Calculated properties

According to r²SCAN, Ba3HfSn2O9 in P-3m1, no. 164 has a rms displacement at 298 K (O, c) of 0.087 Å and a rms displacement at 298 K (O, perpendicular to c) of 0.087 Å.

At the r2SCAN+rVV10 level, CsAs4O6I in P6/mmm, no. 191 shows a rms displacement at 298 K (I, c) of 0.151 Å and a rms displacement at 298 K (I, perpendicular to c) of 0.121 Å.